C-type (bixbyite) In2O3(111) without adsorbates, surface In atom (bonded to 4 O, and to F of the adsorbate; 0.8 Å below the adsorbate-free surface's top heavy atom; one of 2 alike) beside reacted NF3 (split into NO (with O from the slab, on O) and 3 × F (on In)), surface coverage 0.56 nm⁻² | HSE06 ΔSCF on r2SCAN+rVV10 geometries (remark: its lab check passed, but had no case like this; its calibration, in a metal, may not carry over; other products may be lower) | In 3d5/2 BE (vs. E_vac of the adsorbate-free surface, one-point calibration to experiment) 449.77 eV
OH-terminated α-cristobalite SiO2(101) bearing 4.9 single Si–OH groups per square nanometer, In atom (in CH2In; bonded to C, and to 2 O of the surface) of the adsorbed product of the step O-InMe2* → O-In(CH2)* + CH4 (earlier: InMe3 binds at O-H and loses Me as CH4), surface coverage 0.61 nm⁻² | HSE06 ΔSCF on r2SCAN+rVV10 geometries (remark: its lab check passed, but had no case like this; its calibration, in a metal, may not carry over; the product may have lower forms) | In 3d5/2 BE (vs. E_vac of the adsorbate-free surface, one-point calibration to experiment) 450.99 eV